Q: What does r²SCAN give for the (001) surface of orthorhombic Zr$_{3}$CdO (Cmcm, No. 63)?
A: The E$_{surf}$ is 1.66 J m-2.

Q: What does r²SCAN give for the (100) surface of triclinic Ga$_{2}$GeO$_{5}$ (P$\bar{1}$, No. 2)?
A: The E$_{surf}$ is 0.93 J m-2.

Q: What does r2SCAN+rVV10 give for the (221) surface of orthorhombic Ho$_{3}$AlS$_{6}$ (Cmc2$_{1}$, No. 36)?
A: The E$_{surf}$ is 0.78 J m-2.

Task: estimate the PBEsol result for the (219) surface of Pd4Cu3Al2 (I4/mmm).
Answer: E$_{surf}$ 1.82 J m-2

Task: estimate the r²SCAN result for the (10$\bar{1}$1) surface of trigonal Rb$_{2}$Mg$_{2}$Si$_{2}$O$_{7}$ (P$\bar{3}$1m, No. 162).
Answer: E$_{surf}$ 0.62 J m-2

Q: What does r2SCAN+rVV10 give for the (103) surface of tetragonal AgCu$_{2}$SbS$_{4}$ (I$\bar{4}$, No. 82)?
A: The E$_{surf}$ is 0.52 J m-2.

Q: What does r²SCAN give for the (001) surface of orthorhombic SrNi$_{2}$P$_{2}$ (treated as non-magnetic)?
A: The E$_{surf}$ is 0.92 J m-2.

Q: What does r²SCAN give for the (332) surface of tetragonal NiNbO$_{4}$ (I4$_{1}$md, No. 109) (remark: may be polar)?
A: The E$_{surf}$ is 1.38 J m-2.

Task: estimate the r2SCAN+rVV10 result for the (101) surface of Tl3S2 (P21).
Answer: E$_{surf}$ 0.26 J m-2

Q: What does r²SCAN give for the (310) surface of tetragonal ScNb$_{4}$C$_{4}$ (I4/m, No. 87)?
A: The E$_{surf}$ is 1.98 J m-2.

Q: What does r²SCAN give for the (010) surface of Bi2MnScO6 (P-1)?
A: The E$_{surf}$ is 0.79 J m-2.

Task: estimate the r²SCAN result for the (11$\bar{2}$2) surface of α-titanium.
Answer: E$_{surf}$ 2.27 J m-2
As measured, Ti (P63/mmc) has a mean surface energy of 1.7 J/m².

Task: estimate the r²SCAN result for the (20$\bar{1}$) surface of monoclinic Zr$_{4}$N (P2/m, No. 10).
Answer: E$_{surf}$ 1.93 J m-2

Task: estimate the r2SCAN+rVV10 result for the (010) surface of monoclinic Sb(N$_{3}$)Cl$_{4}$ (P2$_{1}$/c, No. 14).
Answer: E$_{surf}$ 0.12 J m-2

Task: estimate the r²SCAN result for the (21-34) surface of La3TbO6 (R-3).
Answer: E$_{surf}$ 0.98 J m-2

Q: What does r²SCAN give for the (100) surface of tetragonal Fe$_{3}$Co (P4/mmm, No. 123)?
A: The E$_{surf}$ is 2.66 J m-2.